Calculated properties

When a V_Fe[0] center in Fe-Ir-Pt compound FeIr6Pt in #123 (32-atom cell, from the pure elements) is calculated with HSE (remark: doubtful: it includes the strain energy of another functional's geometry), the defect formation energy is 3.60 eV.

When a V_Zr[0] center (15-fold site) in zirconium iridium nitride Zr3IrN in #63 (30-atom cell, from the pure elements) is calculated with PET-MAD-S 1.6 (machine-learned potential), the defect formation energy is 3.75 eV.

We ran GGA-PBEsol on a V_In[0] center (site 2 of 2) in ordered In0.75Al0.25Sb in #38 (32-atom cell, from the pure elements) (remark: doubtful) and found that its defect formation energy is 2.17 eV.

We ran MACE-MPA-0 (machine-learned potential) on a v_Cr[0] center (next to 8 Cr) in V-Cr compound VCr5 in #65 (24-atom cell, V-rich) and found that its defect formation energy is 3.29 eV.

We ran MACE-MPA-0 (machine-learned potential) on a V_Pt[0] center (next to 8 Fe and 4 Ni) in Fe-Pt-Ni compound Fe4Pt3Ni5 in #123 (48-atom cell, from the pure elements) and found that its defect formation energy is 2.45 eV.

When a V_O[0] center (4-fold site) in actinium scandium oxide AcScO3 in #74 (30-atom cell, from the pure elements) is calculated with r²SCAN, the defect formation energy is 6.87 eV.

We ran r²SCAN on a Pd_Zr[0] center in Hf-Zr-Pd compound HfZr2Pd in #123 (32-atom cell, from the pure elements) and found that its defect formation energy is -0.31 eV.

We ran GGA-PBEsol on a Co_S[0] center in titanium cobalt sulfide Ti3CoS6 in #148 (30-atom cell, from the pure elements) and found that its defect formation energy is 3.78 eV.

When a neutral N vacancy (5-fold site) in Ca5TaN4F2 in Amm2 (36-atom cell, from the pure elements) is calculated with r2SCAN+SOC (remark: doubtful: it includes the strain energy of another functional's geometry), the defect formation energy is 3.47 eV.

We ran r2SCAN+rVV10 on a V_Rh[0] center in calcium rhodium gallium germanide CaRh2GaGe in #107 (25-atom cell, from the pure elements) and found that its defect formation energy is 2.19 eV.

When a P_Rh[0] center in calcium rhodium cobalt phosphide CaRhCoP2 in #119 (25-atom cell, from the pure elements) is calculated with r2SCAN+rVV10 (remark: doubtful: it includes the strain energy of another functional's geometry), the defect formation energy is 3.32 eV.

We ran HSE on a V_In[0] center (5-fold site) in a sheet of bismuth indium telluride BiIn3Te6 (40-atom cell, from the pure elements) (remark: doubtful: it includes the strain energy of another functional's geometry) and found that its defect formation energy is 0.85 eV.

When a V_Sb[0] center (3-fold site) in a sheet of Sb2AsS2 (30-atom cell, from the pure elements) is calculated with MACE-MPA-0 (machine-learned potential), the defect formation energy is 1.28 eV.

When an Ag_Y[0] center in yttrium silver germanide Y2AgGe2 in #127 (30-atom cell, from the pure elements) is calculated with PET-OMat-S (machine-learned potential), the defect formation energy is 2.51 eV.

We ran PET-OMat-S (machine-learned potential) on an Al_Sb[0] center (next to 1 Al and 3 In) in InAl2PSb2 in #156 (54-atom cell, from the pure elements) and found that its defect formation energy is 1.12 eV.

When a Sn_i[0] center in Zr-Pd-Sn compound Zr6PdSn2 in #157 (27-atom cell, from the pure elements) is calculated with LAK (remark: doubtful: it includes the strain energy of another functional's geometry), the defect formation energy is 2.57 eV.

We ran HSE on a V_Br[0] center in potassium gold bromide K2AuBr4 in #123 (28-atom cell, from the pure elements) (remark: doubtful: it includes the strain energy of another functional's geometry) and found that its defect formation energy is 0.68 eV.

We ran r²SCAN on a V_In[0] center in Ag-Cu-In compound Ag3CuIn8 in #89 (24-atom cell, from the pure elements) and found that its defect formation energy is 0.66 eV.

We ran r²SCAN on a Ga_Mo[0] center in Hf-Mo-Ga compound HfMoGa6 in #123 (32-atom cell, from the pure elements) and found that its defect formation energy is 1.55 eV.

When a V_Cu[0] center (site 3 of 4) in Pd-Ag-Cu-Sn compound PdAgCu4Sn2 in #6 (32-atom cell, from the pure elements) is calculated with r²SCAN, the defect formation energy is 0.25 eV.

We ran rMS-RPBEl on a V_Au[0] center in Mg-Rh-Pd-Au compound Mg4RhPd2Au in #166 (32-atom cell, from the pure elements) (remark: doubtful: it includes the strain energy of another functional's geometry) and found that its defect formation energy is 1.42 eV.

We ran GGA-PBEsol on an As_B[0] center (next to 1 P) in B6P3AsSb2 in #8 (36-atom cell, from the pure elements) and found that its defect formation energy is 3.17 eV.

We ran PET-OMat-S (machine-learned potential) on a V_S[0] center (6-fold site) in lanthanum scandium nickel sulfide LaScNiS3 in #11 (24-atom cell, from the pure elements) and found that its defect formation energy is 3.97 eV.

When a V_W[0] center (site 1 of 3) in W3Si5C8 in #6 (64-atom cell, from the pure elements) is calculated with PET-OMAD-S (machine-learned potential), the defect formation energy is 2.15 eV.